Ru (Fmm2) | LAK | density of states within about 0.2 eV of the Fermi level 0.801 states/eV per atom | mean Fermi velocity 5.776 10⁵ m/s | energy relative to the hcp structure 103.1 meV/atom
CaTi2Ir2 (I4/mmm), at a pressure of 7.5 GPa | WC | density of states within about 0.2 eV of the Fermi level 0.796 states/eV per atom
Cu2GaBS4 (I-4) | r2SCAN | lowest optical phonon at the zone centre (negative if imaginary) 89.07 cm⁻¹
Au2Cu2SnBi (I4mm) | HSE06 | formation energy -0.05 eV/atom
TaNbPd2 (P4mm), on the lattice of TaVPd2 | r2SCAN+SOC | density of states within about 0.2 eV of the Fermi level 0.598 states/eV per atom | mean Fermi velocity 4.235 10⁵ m/s
MgHg2WN4 (I-42m) | PBEsol (remark: without LO-TO splitting) | highest zone-center phonon frequency 857 cm-1
AgRuGa (Pmmm) | PBEsol | bulk modulus 131 GPa
Ag2CoSnS4 (I-42m), +0.8% biaxial strain in the (100) plane | vdW-DF | largest spin moment on one atom 2.256 μB
Hf2InC (R3m) | r2SCAN+rVV10 | formation energy -0.83 eV/atom
TiRuRhMg (F-43m) | PBEsol (remark: without LO-TO splitting) | highest zone-center phonon frequency 340 cm-1
Na2Be2SbAs (P-3m1), 2 + 2 superlattice | PBEsol | formation energy -0.24 eV/atom
Na3GaP2O8 (C2/m) | r2SCAN+D3(BJ)-ATM | mean electron effective mass 0.49 m_e
ordered Ge0.4375Si0.5625 (R3m) | HSE06 | theoretical band gap 0.94 eV
Be2Sn2P3Bi (C2) | PET-MAD-S 1.6 (machine-learned potential) | volume 22.2 Å³/atom
Zr4N3 (I4/mmm) | MS2 (remark: doubtful: it includes the strain energy of another functional's geometry) | formation energy -1.64 eV/atom
MgZrN2 (R-3m), at a pressure of 10 GPa | PBEsol | long-wavelength refractive index (mean over directions) 2.995
YRuCu (Imma), +2% biaxial strain parallel to (001), zero out-of-plane strain | PBEsol | density of states within about 0.2 eV of the Fermi level 0.685 states/eV per atom | energy relative to the unstrained cell 13.02 meV/atom | mean in-plane stress, positive in tension 5.940 GPa
Ag2GaAlO4 (P-6m2) | PBEsol (remark: without LO-TO splitting) | highest zone-center phonon frequency 765 cm-1
Fr2TlScCl6 (Fm-3m) | PBEsol | mean electronic relative permittivity 3.392 | long-wavelength refractive index (mean over directions) 1.842 | birefringence (extraordinary less ordinary index) 0.000 | lowest optical phonon at the zone centre (negative if imaginary) -29.54 cm⁻¹
Ti2Se (P63/mmc) | rev-vdW-DF2 | lowest optical phonon at the zone centre (negative if imaginary) 97.89 cm⁻¹
PbGe8Si3 (P3m1), shear strain of +0.75% between the [1-100] and [11-20] directions | MACE-MPA-0 (machine-learned potential) | energy relative to the unstrained cell 0.149 meV/atom | shear stress 0.268 GPa
ZrPtNi4 (F-43m) | MACE-MPA-0 (machine-learned potential) | formation energy -0.50 eV/atom
Ga2TaBiO8 (Cmmm) | PBEsol | volume 11.3 Å³/atom
K2ThGeSeS3 (Pm) | r2SCAN (remark: doubtful) | hole mass (harmonic mean over directions) 0.684 m_e
AgF (P63/mmc) | HISS (remark: doubtful: it relaxed to a cell whose proportions differ from the given one's by over 8%; without LO-TO splitting) | highest zone-center phonon frequency 335 cm-1
Mg2ZnCd3Se3Te3 (Cm) | LDA (remark: doubtful: it includes the strain energy of another functional's geometry) | formation energy -0.62 eV/atom
SnGe5 (P-4m2) | PBEsol | formation energy 0.03 eV/atom
Cs2PoBrCl5 (I4mm), +3% biaxial strain in the (100) plane | r2SCAN (remark: without LO-TO splitting) | highest zone-center phonon frequency 274 cm-1
Y2Ga2AlN5 (R-3m) | HSE06 | volume 11.1 Å³/atom
BaAuMg2Si (I4mm) | PBEsol | formation energy -0.51 eV/atom
scheelite-type CaSeO4 | PET-OMAD-S (machine-learned potential) | volume 12.3 Å³/atom
BeS (P-3m1) | optB86b-vdW | formation energy -1.11 eV/atom; vs experiment: BeS (F-43m): formation enthalpy = -238 kJ/mol (298 K)